Simulation summary

When BiPtSe (space group P2_13) is calculated with r2SCAN+rVV10, the current spin polarisation (positive for majority spin) is 0.00 %, the square root of the Fermi-surface average of v_F² is 4.77 10⁵ m/s, the smallest principal value of the plasma frequency tensor is 3.46 eV, the resistivity × mean free path (ρλ) is 21.3 10⁻¹⁶ Ω m², the minimum ρλ over the transport axes is 21.3 10⁻¹⁶ Ω m² and the ρλ along the worst axis is 21.3 10⁻¹⁶ Ω m².
We ran r2SCAN+rVV10 on CsPdSn (space group Pnma) and found that its current spin polarisation (positive for majority spin) is 0.00 %, its square root of the Fermi-surface average of v_F² is 7.15 10⁵ m/s, its smallest principal value of the plasma frequency tensor is 0.42 eV, its resistivity × mean free path (ρλ) is 43.1 10⁻¹⁶ Ω m², its minimum ρλ over the transport axes is 21.7 10⁻¹⁶ Ω m² and its plasma energy along the a direction is 0.42 eV.
When AcNi2Si2 (space group C2/c) is calculated with r2SCAN, the current spin polarisation (positive for majority spin) is 0.00 %, the smallest principal value of the plasma frequency tensor is 2.49 eV, the max. eigenvalue of the ωp tensor is 3.89 eV, the resistivity × mean free path (ρλ) is 18.4 10⁻¹⁶ Ω m², the minimum ρλ over the transport axes is 14.8 10⁻¹⁶ Ω m² and the ρλ along the worst axis is 30.7 10⁻¹⁶ Ω m².
When skutterudite KCo4Sb12 is calculated with r2SCAN, the current spin polarisation (positive for majority spin) is 100 %, the smallest principal value of the plasma frequency tensor is 1.62 eV, the max. eigenvalue of the ωp tensor is 1.62 eV, the resistivity × mean free path (ρλ) is 64.7 10⁻¹⁶ Ω m², the minimum ρλ over the transport axes is 64.7 10⁻¹⁶ Ω m² and the ρλ along the worst axis is 64.7 10⁻¹⁶ Ω m².
We ran r2SCAN on D8m Mo5Si3 and found that its current spin polarisation (positive for majority spin) is 0.00 %, its smallest principal value of the plasma frequency tensor is 3.21 eV, its max. eigenvalue of the ωp tensor is 3.51 eV, its resistivity × mean free path (ρλ) is 16.1 10⁻¹⁶ Ω m², its minimum ρλ over the transport axes is 15.3 10⁻¹⁶ Ω m² and its ρλ along the worst axis is 18.0 10⁻¹⁶ Ω m².
When LaZrPd6 (space group P4/mmm) is calculated with r2SCAN, the current spin polarisation (positive for majority spin) is 0.00 %, the smallest principal value of the plasma frequency tensor is 3.60 eV, the max. eigenvalue of the ωp tensor is 3.85 eV, the resistivity × mean free path (ρλ) is 26.1 10⁻¹⁶ Ω m², the minimum ρλ over the transport axes is 24.0 10⁻¹⁶ Ω m² and the ρλ along the worst axis is 31.4 10⁻¹⁶ Ω m².
We ran r2SCAN on Zr2NiGa3 (space group Cm) and found that its current spin polarisation (positive for majority spin) is 0.00 %, its smallest principal value of the plasma frequency tensor is 2.92 eV, its max. eigenvalue of the ωp tensor is 3.86 eV, its resistivity × mean free path (ρλ) is 18.3 10⁻¹⁶ Ω m², its minimum ρλ over the transport axes is 13.6 10⁻¹⁶ Ω m² and its ρλ along the worst axis is 22.5 10⁻¹⁶ Ω m².
When La5AsS4 (space group I4/mmm) is calculated with r2SCAN, the current spin polarisation (positive for majority spin) is 0.00 %, the smallest principal value of the plasma frequency tensor is 4.39 eV, the max. eigenvalue of the ωp tensor is 4.74 eV, the resistivity × mean free path (ρλ) is 16.5 10⁻¹⁶ Ω m², the minimum ρλ over the transport axes is 15.1 10⁻¹⁶ Ω m² and the ρλ along the worst axis is 20.2 10⁻¹⁶ Ω m².
When TaMo2Be2 (space group P4/mbm) is calculated with r2SCAN, the current spin polarisation (positive for majority spin) is 0.00 %, the smallest principal value of the plasma frequency tensor is 3.09 eV, the max. eigenvalue of the ωp tensor is 5.59 eV, the resistivity × mean free path (ρλ) is 15.8 10⁻¹⁶ Ω m², the minimum ρλ over the transport axes is 8.7 10⁻¹⁶ Ω m² and the ρλ along the worst axis is 26.6 10⁻¹⁶ Ω m².
When FeB-type MnB (space group Pnma) is calculated with r2SCAN, the current spin polarisation (positive for majority spin) is -25 %, the smallest principal value of the plasma frequency tensor is 2.76 eV, the max. eigenvalue of the ωp tensor is 2.77 eV, the resistivity × mean free path (ρλ) is 24.0 10⁻¹⁶ Ω m², the minimum ρλ over the transport axes is 23.3 10⁻¹⁶ Ω m² and the ρλ along the worst axis is 25.5 10⁻¹⁶ Ω m².
When Ti2NbPd (space group P4/mmm) is calculated with r2SCAN, the current spin polarisation (positive for majority spin) is 0.00 %, the smallest principal value of the plasma frequency tensor is 3.94 eV, the max. eigenvalue of the ωp tensor is 5.49 eV, the resistivity × mean free path (ρλ) is 9.3 10⁻¹⁶ Ω m², the minimum ρλ over the transport axes is 7.8 10⁻¹⁶ Ω m² and the ρλ along the worst axis is 15.0 10⁻¹⁶ Ω m².
We ran r2SCAN on Y6C2N (space group C2/m) and found that its current spin polarisation (positive for majority spin) is 16 %, its smallest principal value of the plasma frequency tensor is 1.71 eV, its max. eigenvalue of the ωp tensor is 3.08 eV, its resistivity × mean free path (ρλ) is 25.0 10⁻¹⁶ Ω m², its minimum ρλ over the transport axes is 17.9 10⁻¹⁶ Ω m² and its ρλ along the worst axis is 53.2 10⁻¹⁶ Ω m².
When V5Si3 (space group I4/mcm) is calculated with r2SCAN, the current spin polarisation (positive for majority spin) is 0.00 %, the smallest principal value of the plasma frequency tensor is 1.89 eV, the max. eigenvalue of the ωp tensor is 2.19 eV, the resistivity × mean free path (ρλ) is 26.8 10⁻¹⁶ Ω m², the minimum ρλ over the transport axes is 26.5 10⁻¹⁶ Ω m² and the ρλ along the worst axis is 26.9 10⁻¹⁶ Ω m².
We ran r2SCAN on Pd4Si (space group I4/m) and found that its current spin polarisation (positive for majority spin) is 0.00 %, its smallest principal value of the plasma frequency tensor is 5.26 eV, its max. eigenvalue of the ωp tensor is 5.76 eV, its resistivity × mean free path (ρλ) is 10.1 10⁻¹⁶ Ω m², its minimum ρλ over the transport axes is 9.5 10⁻¹⁶ Ω m² and its ρλ along the worst axis is 10.4 10⁻¹⁶ Ω m².
When YZnSn (space group P6_3/mmc) is calculated with r2SCAN+rVV10, the current spin polarisation (positive for majority spin) is 0.00 %, the square root of the Fermi-surface average of v_F² is 5.38 10⁵ m/s, the smallest principal value of the plasma frequency tensor is 1.74 eV, the resistivity × mean free path (ρλ) is 53.1 10⁻¹⁶ Ω m², the minimum ρλ over the transport axes is 44.6 10⁻¹⁶ Ω m² and the ρλ along the worst axis is 85.7 10⁻¹⁶ Ω m².
We ran r2SCAN on LiSc2Os (space group Fm-3m) and found that its current spin polarisation (positive for majority spin) is 0.00 %, its smallest principal value of the plasma frequency tensor is 4.36 eV, its max. eigenvalue of the ωp tensor is 4.36 eV, its resistivity × mean free path (ρλ) is 11.1 10⁻¹⁶ Ω m², its minimum ρλ over the transport axes is 11.1 10⁻¹⁶ Ω m² and its ρλ along the worst axis is 11.1 10⁻¹⁶ Ω m².
When Th2Sb3Se (space group P4mm) is calculated with r2SCAN, the current spin polarisation (positive for majority spin) is 0.00 %, the smallest principal value of the plasma frequency tensor is 0.88 eV, the max. eigenvalue of the ωp tensor is 5.58 eV, the resistivity × mean free path (ρλ) is 25.0 10⁻¹⁶ Ω m², the minimum ρλ over the transport axes is 17.1 10⁻¹⁶ Ω m² and the ρλ along the worst axis is 328.1 10⁻¹⁶ Ω m².
When Y2Zn3 (space group Immm) is calculated with r2SCAN, the current spin polarisation (positive for majority spin) is 0.00 %, the smallest principal value of the plasma frequency tensor is 2.95 eV, the max. eigenvalue of the ωp tensor is 5.20 eV, the resistivity × mean free path (ρλ) is 13.2 10⁻¹⁶ Ω m², the minimum ρλ over the transport axes is 8.2 10⁻¹⁶ Ω m² and the ρλ along the worst axis is 23.9 10⁻¹⁶ Ω m².
When MoRu3 (space group P-6m2) is calculated with r2SCAN, the current spin polarisation (positive for majority spin) is 0.00 %, the smallest principal value of the plasma frequency tensor is 6.34 eV, the max. eigenvalue of the ωp tensor is 7.35 eV, the resistivity × mean free path (ρλ) is 5.6 10⁻¹⁶ Ω m², the minimum ρλ over the transport axes is 5.2 10⁻¹⁶ Ω m² and the ρλ along the worst axis is 6.9 10⁻¹⁶ Ω m².
When Pd2In3 (space group P-3m1) is calculated with r2SCAN+rVV10, the current spin polarisation (positive for majority spin) is 0.00 %, the square root of the Fermi-surface average of v_F² is 9.85 10⁵ m/s, the smallest principal value of the plasma frequency tensor is 4.82 eV, the resistivity × mean free path (ρλ) is 14.8 10⁻¹⁶ Ω m², the minimum ρλ over the transport axes is 13.1 10⁻¹⁶ Ω m² and the ρλ along the worst axis is 19.6 10⁻¹⁶ Ω m².
We ran r2SCAN on Ca5B3N6 (space group Im-3m) and found that its current spin polarisation (positive for majority spin) is 0.00 %, its smallest principal value of the plasma frequency tensor is 1.94 eV, its max. eigenvalue of the ωp tensor is 1.94 eV, its resistivity × mean free path (ρλ) is 32.6 10⁻¹⁶ Ω m², its minimum ρλ over the transport axes is 32.6 10⁻¹⁶ Ω m² and its ρλ along the worst axis is 32.6 10⁻¹⁶ Ω m².
When VWNi6 (space group P4/mmm) is calculated with r2SCAN, the current spin polarisation (positive for majority spin) is 0.00 %, the smallest principal value of the plasma frequency tensor is 2.77 eV, the max. eigenvalue of the ωp tensor is 4.47 eV, the resistivity × mean free path (ρλ) is 11.8 10⁻¹⁶ Ω m², the minimum ρλ over the transport axes is 9.4 10⁻¹⁶ Ω m² and the ρλ along the worst axis is 24.4 10⁻¹⁶ Ω m².
When Li2Pt2Sn (space group P-3m1) is calculated with r2SCAN+rVV10, the current spin polarisation (positive for majority spin) is 0.00 %, the square root of the Fermi-surface average of v_F² is 8.81 10⁵ m/s, the smallest principal value of the plasma frequency tensor is 2.92 eV, the resistivity × mean free path (ρλ) is 11.7 10⁻¹⁶ Ω m², the minimum ρλ over the transport axes is 8.6 10⁻¹⁶ Ω m² and the ρλ along the worst axis is 38.4 10⁻¹⁶ Ω m².
When Li2CoGa8 (space group P4/mmm) is calculated with r2SCAN, the current spin polarisation (positive for majority spin) is 0.00 %, the smallest principal value of the plasma frequency tensor is 5.00 eV, the max. eigenvalue of the ωp tensor is 6.95 eV, the resistivity × mean free path (ρλ) is 11.4 10⁻¹⁶ Ω m², the minimum ρλ over the transport axes is 9.6 10⁻¹⁶ Ω m² and the ρλ along the worst axis is 18.3 10⁻¹⁶ Ω m².
When Hf2CP (space group P6_3/mmc) is calculated with r2SCAN, the current spin polarisation (positive for majority spin) is 0.00 %, the smallest principal value of the plasma frequency tensor is 2.22 eV, the max. eigenvalue of the ωp tensor is 5.37 eV, the resistivity × mean free path (ρλ) is 13.8 10⁻¹⁶ Ω m², the minimum ρλ over the transport axes is 10.0 10⁻¹⁶ Ω m² and the ρλ along the worst axis is 61.0 10⁻¹⁶ Ω m².
When MgZrSb (space group I4/mmm) is calculated with r2SCAN, the current spin polarisation (positive for majority spin) is 0.00 %, the smallest principal value of the plasma frequency tensor is 1.28 eV, the max. eigenvalue of the ωp tensor is 5.30 eV, the resistivity × mean free path (ρλ) is 17.0 10⁻¹⁶ Ω m², the minimum ρλ over the transport axes is 11.8 10⁻¹⁶ Ω m² and the ρλ along the worst axis is 161.0 10⁻¹⁶ Ω m².
We ran r2SCAN on PbNb5Se8 (space group C2/m) and found that its current spin polarisation (positive for majority spin) is 12 %, its smallest principal value of the plasma frequency tensor is 0.86 eV, its max. eigenvalue of the ωp tensor is 2.67 eV, its resistivity × mean free path (ρλ) is 48.2 10⁻¹⁶ Ω m², its minimum ρλ over the transport axes is 23.6 10⁻¹⁶ Ω m² and its ρλ along the worst axis is 188.0 10⁻¹⁶ Ω m².
When Sc3Cu2Ga (space group P-3m1) is calculated with r2SCAN, the current spin polarisation (positive for majority spin) is 0.00 %, the smallest principal value of the plasma frequency tensor is 3.55 eV, the max. eigenvalue of the ωp tensor is 3.76 eV, the resistivity × mean free path (ρλ) is 14.0 10⁻¹⁶ Ω m², the minimum ρλ over the transport axes is 13.6 10⁻¹⁶ Ω m² and the ρλ along the worst axis is 14.8 10⁻¹⁶ Ω m².
When Pd3Ag (space group Cmmm) is calculated with r2SCAN, the current spin polarisation (positive for majority spin) is -4 %, the smallest principal value of the plasma frequency tensor is 5.83 eV, the max. eigenvalue of the ωp tensor is 6.61 eV, the resistivity × mean free path (ρλ) is 7.5 10⁻¹⁶ Ω m², the minimum ρλ over the transport axes is 6.4 10⁻¹⁶ Ω m² and the ρλ along the worst axis is 9.0 10⁻¹⁶ Ω m².
When SrAl2Si2 (space group P-3m1) is calculated with r2SCAN, the current spin polarisation (positive for majority spin) is 0.00 %, the smallest principal value of the plasma frequency tensor is 0.71 eV, the max. eigenvalue of the ωp tensor is 1.37 eV, the resistivity × mean free path (ρλ) is 144.0 10⁻¹⁶ Ω m², the minimum ρλ over the transport axes is 113.2 10⁻¹⁶ Ω m² and the ρλ along the worst axis is 316.5 10⁻¹⁶ Ω m².
We ran r2SCAN+rVV10 on CsSn2Bi2 (space group I4/mmm) and found that its current spin polarisation (positive for majority spin) is 0.00 %, its square root of the Fermi-surface average of v_F² is 9.02 10⁵ m/s, its smallest principal value of the plasma frequency tensor is 1.49 eV, its resistivity × mean free path (ρλ) is 22.6 10⁻¹⁶ Ω m², its minimum ρλ over the transport axes is 15.9 10⁻¹⁶ Ω m² and its ρλ along the worst axis is 144.3 10⁻¹⁶ Ω m².
We ran r2SCAN+rVV10 on KBaZn4As4 (space group P4/mmm) and found that its current spin polarisation (positive for majority spin) is 0.00 %, its square root of the Fermi-surface average of v_F² is 4.24 10⁵ m/s, its smallest principal value of the plasma frequency tensor is 1.61 eV, its resistivity × mean free path (ρλ) is 31.3 10⁻¹⁶ Ω m², its minimum ρλ over the transport axes is 24.0 10⁻¹⁶ Ω m² and its ρλ along the worst axis is 79.8 10⁻¹⁶ Ω m².